Compound; Case; Theory; Remark; Result
substitutional Mo at the Al site 2.7 Å below the Al-terminated γ-TiAl(110) surface; indices of the four-atom cell; rev-vdW-DF2; -; "h_Mo above the clean-surface top atomic plane -2.75 angstrom; shift of Mo from its lattice site 0.01 angstrom; distance from the molybdenum atom to its nearest titanium neighbor 2.76 angstrom; distance from the molybdenum atom to its nearest aluminum neighbor 2.80 angstrom; Bader effective charge of Mo -1.47 e; maximum displacement of the host atoms 0.09 angstrom"
one Mo-for-Si substitution 0.5 Å deep in tetragonal MoSi2(112) with Si termination; -; rev-vdW-DF2; metastable, as a structure with a displaced host atom lies lower; "h_Mo above the clean-surface top atomic plane 0.03 angstrom; shift of Mo from its lattice site 0.57 angstrom; distance from the molybdenum atom to its nearest silicon neighbor 2.45 angstrom; Mo–Mo separation to the closest molybdenum atom 2.63 angstrom; Bader effective charge of Mo 0.17 e; maximum displacement of the host atoms 0.54 angstrom"
Mo substituting for one Si atom 2.1 Å beneath the Ru/Si-terminated (110) surface of CsCl-type RuSi; -; rev-vdW-DF2; -; "h_Mo above the clean-surface top atomic plane -1.96 angstrom; shift of Mo from its lattice site 0.14 angstrom; distance from the molybdenum atom to its nearest ruthenium neighbor 2.44 angstrom; distance from the molybdenum atom to its nearest silicon neighbor 2.85 angstrom; Bader effective charge of Mo 0.90 e; maximum displacement of the host atoms 0.13 angstrom"
substitutional molybdenum impurity on a host site 3.9 Å below the stepped (10-15) face of ruthenium; -; rev-vdW-DF2; -; "h_Mo above the clean-surface top atomic plane -3.86 angstrom; shift of Mo from its lattice site 0.02 angstrom; distance from the molybdenum atom to its nearest ruthenium neighbor 2.66 angstrom; Bader effective charge of Mo 0.76 e; maximum displacement of the host atoms 0.03 angstrom"
Mo_Ta defect 1.2 Å beneath the Si-terminated (10-12) surface of TaSi2; -; rev-vdW-DF2; -; "h_Mo above the clean-surface top atomic plane -1.32 angstrom; shift of Mo from its lattice site 0.11 angstrom; distance from the molybdenum atom to its nearest silicon neighbor 2.51 angstrom; Bader effective charge of Mo 0.20 e; maximum displacement of the host atoms 0.07 angstrom"
substitutional Mo atom in the top layer of Rh(100); -; rev-vdW-DF2; -; "h_Mo above the clean-surface top atomic plane -0.04 angstrom; shift of Mo from its lattice site 0.04 angstrom; distance from the molybdenum atom to its nearest rhodium neighbor 2.59 angstrom; Bader effective charge of Mo 0.83 e; maximum displacement of the host atoms 0.04 angstrom"
Co/Si-terminated CoSi(100) with one Si atom 0.6 Å below the surface replaced by Mo; -; rev-vdW-DF2; -; "h_Mo above the clean-surface top atomic plane -0.65 angstrom; shift of Mo from its lattice site 0.04 angstrom; distance from the molybdenum atom to its nearest cobalt neighbor 2.32 angstrom; distance from the molybdenum atom to its nearest silicon neighbor 2.71 angstrom; Bader effective charge of Mo 0.62 e; maximum displacement of the host atoms 0.11 angstrom"
Mo-substituted Al3Ta(110) (Al-terminated, one Al → Mo, site depth 5.3 Å); -; rev-vdW-DF2; -; "h_Mo above the clean-surface top atomic plane -5.31 angstrom; shift of Mo from its lattice site 0.02 angstrom; distance from the molybdenum atom to its nearest aluminum neighbor 2.73 angstrom; distance from the molybdenum atom to its nearest tantalum neighbor 2.82 angstrom; Bader effective charge of Mo -1.01 e; maximum displacement of the host atoms 0.08 angstrom"